DFT results

With PBEsol + non-self-consistent spin-orbit coupling on rescaled r2SCAN geometries, we obtain for a free-standing 0.42 nm thick (111) film of cubic RuSi (space group Pm-3m) (5 atomic layers, both faces Si-terminated, 300 K, current along [10-1]) (remark: not checked against measurements) a Sharvin conductance per unit width with EF shifted by -0.2 eV of 3.89 G₀/nm, a Sharvin conductance per unit width with EF shifted by -0.1 eV of 4.16 G₀/nm, a Sharvin conductance per unit width with EF shifted by +0.1 eV of 5.08 G₀/nm and a Sharvin conductance per unit width with EF shifted by +0.2 eV of 3.96 G₀/nm.

With RPBE//rev-vdW-DF2, we obtain for the reaction WOCl2* → WOCl* + Cl* on W(110) (remark: this method puts whole depositions too far uphill) a reaction energy for separately adsorbed reactants and products of -0.73 eV.

With r²SCAN, we obtain for a Si dangling bond (backed by two Si and one Ge, a model of the Pb1 centre) near the interface of SiO2/Si0.75Ge0.25(001) interface with the Si0.75Ge0.25 strained to Si (1.0 Å into the Si0.75Ge0.25 from interface 1, total charge 0, reaction: Si• + H2 → Si-H + H) (remark: one path at one site in one model; only H's modes are counted; the same calculation in HSE06 missed its lab check) a ZPE(TS) − ZPE(initial state), H isotope of -0.129 eV, a ZPE correction to the forward barrier (D) of -0.091 eV, a change in reverse barrier height due to zero-point energy, H case of 0.009 eV, a ΔE_ZPE,rev (D) of 0.006 eV, a ΔZPE of reaction for H of -0.138 eV and a zero-point vibrational energy (ZPVE) correction to the energy of reaction, deuterium case of -0.098 eV.

With B2GP-PLYP-D3(BJ)//ωB97X-D3(BJ), we obtain for the gas-phase dissociation Mo(PhEt)(CO) → Mo(PhEt) + CO (PhEt: ethylbenzene) (remark: not checked against measurements) an energy required to break the bond at T = 0 K of 2.19 eV.